Calculated properties

interstitial H atom near the interface of a Si3N4 layer on Si(111), d = 1.3 Å from interface 2 into a-Si3N4, bonding: 1 N (q = +1), 1 N (q = -1) / HISS (remark: one site in one model; its rebonding leaves an atom further out short of a bond; the H stays a proton, with its electrons on the stack's own atoms; the same calculation in HSE06 missed its lab check) / transition level above valence band of Si (+1/0): 1.09 eV
amorphous InGaZnO4 (cooled at 3 K/ps), H atom (neighbours Ga at 1.68 Å (which has 2 O), In at 1.94 Å (5 O); nearest O at 2.69 and 2.74 Å) at an O vacancy holding one H (charge 0; as H on metal; the missing O was bonded to 2 In and 1 Ga; nearest metals Ga at 1.7 Å, In at 2.0 Å, In at 2.4 Å, Ga at 3.3 Å and Zn at 3.4 Å) / r2SCAN (remark: a learned potential made the glass; it may ionize in a larger cell; this form is never the stable one in HSE06) / net s spin on the atom (in its PAW sphere): 0.012 electrons
gallium zinc oxide (amorphous, 5 Ga per 1 Zn), Ga atom (bonded to 4 O; 3.48 Å from the defect) at an O vacancy with one H 3.9 Å away (charge +1; as H on metal; the missing O was bonded to 3 Ga; the metals nearest to the vacant site are Ga at 1.8 Å, Ga at 2.1 Å, Ga at 2.4 Å, Ga at 2.9 Å and Ga at 3.2 Å) / HSE06 on r2SCAN geometries (remark: such values missed their lab check; a learned potential made the glass) / quadrupole coupling C_Q of ⁷¹Ga: 13.0 MHz
Ru2Al3 intermetallic (I4/mmm), vacancy-assisted Au migration, from substitutional Au on the Al sublattice plus an Al vacancy, the most stable pair having Au on an Ru site / r2SCAN / Bader charge of Au (in the lowest state): -1.67 e / magnetic moment of Au (in the lowest state): 0.01 μB / relaxation volume (in the lowest state): -1.9 Å³ / shortest Au-Al distance (in the lowest state): 2.59 Å / shortest Au-Ru distance (in the lowest state): 2.73 Å
reaction MoCp(CO)2(NO)* → MoCp(CO)2* + NO* on Mo(110) precovered with 4.6 NH per nm², supercell area of 1.75 nm² / harmonic transition-state theory on r2SCAN+rVV10//rev-vdW-DF2 (remark: the same calculation in rev-vdW-DF2 missed its lab check on clean surfaces' barriers; an adsorbed state may be short-lived; the saddle has no imaginary mode on a rigid slab; a lower path, on which other bonds change too, may exist; may be too fast, as any rise to the separated fragments isn't counted) / log10 of the forward rate constant in s⁻¹ (200 °C): 3.9 / log10 of the forward rate constant in s⁻¹ (300 °C): 5.4 / log10 of the forward rate constant in s⁻¹ (400 °C): 6.4
SiO2(101) (α-cristobalite, single SiOH: 4.9 nm⁻²), O atom (in F4HO2W; bonded to H and O; donating an H bond to O) of the adsorbed product of the step O-WF5* + H2O2 → O-WF4(OOH)* + HF (earlier: WF6 binds at O-H and loses F as HF), surface coverage 0.61 nm⁻² / r2SCAN on r2SCAN+rVV10 geometries (remark: the product may have lower forms) / Bader charge of O (ground state): -0.49 e
In-Ga-Zn oxide (amorphous, 2:1:1 metal atomic ratio), Ga atom (bonded to 5 O; 2.58 Å from the defect) at two interstitial H from a split H2 (charge 0; as one H on metal and a hydroxyl; the metals nearest to either H are In at 1.7 Å, Zn at 2.5 Å, Ga at 2.6 Å, In at 2.6 Å and Ga at 3.0 Å) / r2SCAN (remark: not checked against measurements; a learned potential made the glass; the structure isn't a minimum in HSE06; with the core hole its sign may differ) / initial-state Ga 1s binding-energy shift (relative to its element's mean in the defect-free film): -0.19 eV / initial-state Ga 1s binding-energy shift (relative to the same atom without the defect): -0.16 eV
carborundum (P6_3mc), wurtzite-type, sheared along [1-100] on (0001) with the remaining stresses relaxed to zero / r2SCAN / true shear stress (at 21% shear strain): 29.7 GPa / true shear stress (at 24.5% shear strain): 32.8 GPa / true shear stress (at 28% shear strain): 35.3 GPa / true shear stress (at 31.5% shear strain): 36.7 GPa / true shear stress (at 33.2% shear strain): 36.6 GPa / true shear stress (at 35% shear strain): 33.9 GPa